Compound, System, Functional, Remark, Result
cyclo[CCCH2CHCHCHCHCH]* → cyclo[CCCH2CCHCHCHCH]* + H* on Al/Cu-terminated θ-CuAl2(101), -, harmonic transition-state theory on rev-vdW-DF2, this method missed its lab check on barriers, "log10 of the forward rate constant in s⁻¹ (200 °C) -3.1; log10 of the forward rate constant in s⁻¹ (300 °C) -0.2; log10 of the forward rate constant in s⁻¹ (400 °C) 1.8; log10 of the backward rate constant in s⁻¹ (300 °C, per site at unit coverages) 6.0"
surface decomposition of CH2OH* to CHOH* + H* on the Al termination of NiAl(100), -, harmonic transition-state theory on rev-vdW-DF2, this method missed its lab check on barriers, "log10 of the forward rate constant in s⁻¹ (200 °C) -1.0; log10 of the forward rate constant in s⁻¹ (300 °C) 1.6; log10 of the forward rate constant in s⁻¹ (400 °C) 3.3; log10 of the backward rate constant in s⁻¹ (300 °C, per site at unit coverages) 2.9"
H abstraction from (CH3)2NNH2* forming CH3N(CH2)NH2* and H* on Ir(111) functionalized with 3.1 acac per nm², "1.61 nm² cell, acac: acetylacetonate", harmonic transition-state theory on r2SCAN+rVV10//rev-vdW-DF2, "the same calculation in rev-vdW-DF2 missed its lab check on clean surfaces' barriers; the layer has a lower arrangement that the search missed; the layer rearranges into a higher form than its reference, and a lower one may exist; the search may have missed a lower arrangement of the layer; may be too fast, as any rise to the separated fragments isn't counted", "log10 of the forward rate constant in s⁻¹ (200 °C) 3.1; log10 of the forward rate constant in s⁻¹ (300 °C) 4.3; log10 of the forward rate constant in s⁻¹ (400 °C) 5.2; log10 of the reaction probability per collision from the gas (300 °C, if the layer doesn't block it) -7.7"
the reaction AlH(Cp)* → AlH* + (Cp)* on Al/Rh-terminated RhAl(110), -, harmonic transition-state theory on rev-vdW-DF2, "this method missed its lab check on barriers; an adsorbate's ring lies on the surface, and has nearly left its metal", log10 of the forward rate constant in s⁻¹ (200 °C) 10.5; log10 of the forward rate constant in s⁻¹ (300 °C) 11.0; log10 of the forward rate constant in s⁻¹ (400 °C) 11.4
the reaction SiH3N(CH3)2* → SiH2N(CH3)2* + H* on Si-terminated PtSi(011) (axes b < a < c) precovered with 3.8 CH2CHCH2 per nm², 1.58 nm² cell, harmonic transition-state theory on rev-vdW-DF2, "this method missed its lab check on clean surfaces' barriers; may be too fast, as any rise to the separated fragments isn't counted", log10 of the forward rate constant in s⁻¹ (200 °C) 5.4; log10 of the forward rate constant in s⁻¹ (300 °C) 6.1; log10 of the forward rate constant in s⁻¹ (400 °C) 6.6
reaction (CH3)2NNH2* → N(CH3)2* + NH2* on Ru(0001) precovered with 3.1 Me-amd per nm², "1.59 nm² cell, Me-amd: N,N'-dimethylacetamidinate", harmonic transition-state theory on RPBE//rev-vdW-DF2, "the barrier may be too high, as the path starts above the reactants' lowest state; may be too fast, as any rise to the separated fragments isn't counted; the reactant is unbound in this method, so this means little", log10 of the forward rate constant in s⁻¹ (200 °C) -2.2; log10 of the forward rate constant in s⁻¹ (300 °C) 0.3; log10 of the forward rate constant in s⁻¹ (400 °C) 2.1
the reaction CH3CHCH* → CH2CHCH* + H* on Al/Cu-terminated η2-CuAl(001) (axes b < c < a), -, harmonic transition-state theory on r2SCAN+rVV10//rev-vdW-DF2, the same calculation in rev-vdW-DF2 missed its lab check on barriers, "log10 of the forward rate constant in s⁻¹ (200 °C) 1.6; log10 of the forward rate constant in s⁻¹ (300 °C) 3.4; log10 of the forward rate constant in s⁻¹ (400 °C) 4.8; log10 of the backward rate constant in s⁻¹ (300 °C, per site at unit coverages) 3.6"
reaction Rh(cod)(Cp)* + O* → Rh(Cp)* + cyclo[CH(O)CH2CH2CHCHCH2CH2CH]* on Rh(100), "cod: 1,5-cyclooctadiene", harmonic transition-state theory on RPBE//rev-vdW-DF2, "the path may rise further; the barrier may be too low, as DFT didn't follow the whole path; only an estimate, as no saddle converged", "log10 of the forward rate constant in s⁻¹ (200 °C, per site at unit coverages) -12.4; log10 of the forward rate constant in s⁻¹ (300 °C, per site at unit coverages) -7.8; log10 of the forward rate constant in s⁻¹ (400 °C, per site at unit coverages) -4.6; log10 of the backward rate constant in s⁻¹ (300 °C, per site at unit coverages) -11.5"
reaction Al(C2H5)3* → Al(C2H5)2* + C2H5* on Al-terminated RuAl(100) precovered with 1.9 chd per nm², "1.61 nm² cell, chd: 1,3-cyclohexadiene", harmonic transition-state theory on optB88-vdW//rev-vdW-DF2, "the same calculation in rev-vdW-DF2 missed its lab check on clean surfaces' barriers; the barrier may be too high, as the path starts above the reactants' lowest state; may be too fast, as any rise to the separated fragments isn't counted", "log10 of the forward rate constant in s⁻¹ (200 °C) 4.7; log10 of the forward rate constant in s⁻¹ (300 °C) 6.3; log10 of the forward rate constant in s⁻¹ (400 °C) 7.5; log10 of the reaction probability per collision from the gas (300 °C, if the layer doesn't block it) 0.0"
reaction Mo((CH3)3CN)2(N(CH3)2)2* → Mo((CH3)3CN)(N(CH3)2)2* + (CH3)3CN* on Si-terminated tetragonal MoSi2(112) precovered with 19.4 Mo per nm², 1.65 nm² cell, harmonic transition-state theory on rev-vdW-DF2, "this method missed its lab check on clean surfaces' barriers; an adsorbed state may be short-lived; only an estimate, as no saddle converged; may be too fast, as any rise to the separated fragments isn't counted", log10 of the forward rate constant in s⁻¹ (200 °C) 10.6; log10 of the forward rate constant in s⁻¹ (300 °C) 11.3; log10 of the forward rate constant in s⁻¹ (400 °C) 11.8
"SiHCl3(ads) → SiHCl2(ads) + Cl(ads) on Mo3Si(110) (Si termination, Br precoverage 7.4 nm⁻²)", 1.35 nm² cell, harmonic transition-state theory on optB88-vdW//rev-vdW-DF2, "the same calculation in rev-vdW-DF2 missed its lab check on clean surfaces' barriers; the barrier may be too high, as the path starts above the reactants' lowest state; the layer rearranges into a higher form than its reference, and a lower one may exist; a lower path may have been missed", "log10 of the forward rate constant in s⁻¹ (200 °C) -13.2; log10 of the forward rate constant in s⁻¹ (300 °C) -9.0; log10 of the forward rate constant in s⁻¹ (400 °C) -5.9; log10 of the reaction probability per collision from the gas (300 °C, if the layer doesn't block it) -21.5"
dissociation of adsorbed CH3OH into adsorbed CH3O and H on Cl-precovered Mo(321) (7.2 Cl atoms per nm²), 1.11 nm² cell, harmonic transition-state theory on RPBE//rev-vdW-DF2, -, "log10 of the forward rate constant in s⁻¹ (200 °C) 10.1; log10 of the forward rate constant in s⁻¹ (300 °C) 10.6; log10 of the forward rate constant in s⁻¹ (400 °C) 11.0; log10 of the backward rate constant in s⁻¹ (300 °C, per site at unit coverages) 2.0"
decomposition of adsorbed Hf(NH2)F3 to adsorbed HfF3 and adsorbed NH2 on Hf/N-terminated HfN(100), -, harmonic transition-state theory on rev-vdW-DF2, this method missed its lab check on barriers, "log10 of the forward rate constant in s⁻¹ (200 °C) 0.7; log10 of the forward rate constant in s⁻¹ (300 °C) 2.9; log10 of the forward rate constant in s⁻¹ (400 °C) 4.5; log10 of the backward rate constant in s⁻¹ (300 °C, per site at unit coverages) 10.6"
reaction Zr(N(CH3)2)2* → Zr(CH3NCH2)(N(CH3)2)* + H* on Al-terminated D023-ZrAl3(110), -, harmonic transition-state theory on r2SCAN+rVV10//rev-vdW-DF2, "the same calculation in rev-vdW-DF2 missed its lab check on barriers; the barrier may be too low, as DFT didn't follow the whole path", "log10 of the forward rate constant in s⁻¹ (200 °C) 7.9; log10 of the forward rate constant in s⁻¹ (300 °C) 8.8; log10 of the forward rate constant in s⁻¹ (400 °C) 9.4; log10 of the backward rate constant in s⁻¹ (300 °C, per site at unit coverages) 8.5"
formation of cyclo[C(O)CH2CH2CCHCH2CH2CH]* and H* from cyclo[C(O)CH2CH2CHCHCH2CH2CH]* on the Pt(111) facet, -, harmonic transition-state theory on rev-vdW-DF2, this method missed its lab check on barriers, "log10 of the forward rate constant in s⁻¹ (200 °C) 7.4; log10 of the forward rate constant in s⁻¹ (300 °C) 8.4; log10 of the forward rate constant in s⁻¹ (400 °C) 9.2; log10 of the backward rate constant in s⁻¹ (300 °C, per site at unit coverages) 6.6"
reaction Ti(N(CH3)2)3(Cp)* → Ti(N(CH3)2)3* + (Cp)* on Si/Ti-terminated C54-TiSi2(131) (axes a < b < c), -, harmonic transition-state theory on r2SCAN+rVV10//rev-vdW-DF2, "the same calculation in rev-vdW-DF2 missed its lab check on barriers; an adsorbate's ring lies on the surface, and has nearly left its metal", log10 of the forward rate constant in s⁻¹ (200 °C) 10.5; log10 of the forward rate constant in s⁻¹ (300 °C) 10.8; log10 of the forward rate constant in s⁻¹ (400 °C) 11.0
decomposition of adsorbed CoH(PF3)4 to adsorbed CoH(PF3)3 and adsorbed PF3 on Co/Si-terminated CoSi2(110), -, harmonic transition-state theory on optB88-vdW//rev-vdW-DF2, the same calculation in rev-vdW-DF2 missed its lab check on barriers, "log10 of the forward rate constant in s⁻¹ (200 °C) -0.1; log10 of the forward rate constant in s⁻¹ (300 °C) 2.4; log10 of the forward rate constant in s⁻¹ (400 °C) 4.1; log10 of the backward rate constant in s⁻¹ (300 °C, per site at unit coverages) -15.8; log10 of the reaction probability per collision from the gas (300 °C) -9.1"
reaction Zr(CH3)Cp2* → ZrCp2* + CH3* on Si-terminated ZrSi2(021) (axes c < a < b), -, harmonic transition-state theory on r2SCAN+rVV10//rev-vdW-DF2, the same calculation in rev-vdW-DF2 missed its lab check on barriers, "log10 of the forward rate constant in s⁻¹ (200 °C) 5.9; log10 of the forward rate constant in s⁻¹ (300 °C) 7.1; log10 of the forward rate constant in s⁻¹ (400 °C) 8.0; log10 of the backward rate constant in s⁻¹ (300 °C, per site at unit coverages) -3.6"
"loss of one Cl atom from adsorbed Ti(CH3)Cl to the Si/Ti-terminated Ti5Si3(0001) surface, leaving Ti(CH3)* and Cl*", -, harmonic transition-state theory on optB88-vdW//rev-vdW-DF2, the same calculation in rev-vdW-DF2 missed its lab check on barriers; the program warned about an electronic state, "log10 of the forward rate constant in s⁻¹ (200 °C) 8.3; log10 of the forward rate constant in s⁻¹ (300 °C) 9.0; log10 of the forward rate constant in s⁻¹ (400 °C) 9.5; log10 of the backward rate constant in s⁻¹ (300 °C, per site at unit coverages) 5.9"
"dissociation of adsorbed Al(N(CH3)2)2(Cp) into Al(N(CH3)2)2 and Cp, both adsorbed, on Al-terminated Ni2Al3(10-11)", -, harmonic transition-state theory on optB88-vdW//rev-vdW-DF2, "the same calculation in rev-vdW-DF2 missed its lab check on barriers; an adsorbate's ring lies on the surface, and has nearly left its metal", log10 of the forward rate constant in s⁻¹ (200 °C) 6.7; log10 of the forward rate constant in s⁻¹ (300 °C) 7.8; log10 of the forward rate constant in s⁻¹ (400 °C) 8.7
SiCl3I* → SiCl3* + I* on the Ni/Si-terminated NiSi(010) surface (lattice parameters b < a < c), -, harmonic transition-state theory on RPBE//rev-vdW-DF2, "the reactant is unbound in this method, so this means little", log10 of the forward rate constant in s⁻¹ (200 °C) 6.8; log10 of the forward rate constant in s⁻¹ (300 °C) 7.8; log10 of the forward rate constant in s⁻¹ (400 °C) 8.5